Computed values

crystal	case	method	remark	C_Q(⁷¹Ga) [MHz]
amorphous InGaZnO4 (cooled at 270 K/ps)	Ga atom (bonded to 4 O; 3.51 Å from the defect) at interstitial H (charge -1; as H on metal; nearest metals Zn at 1.7 Å, In at 1.8 Å, Ga at 3.0 Å, Zn at 3.0 Å and Ga at 3.5 Å)	HSE06 on r²SCAN geometries	such values missed their lab check; a learned potential made the glass; usually not the lowest form at this charge	-23.4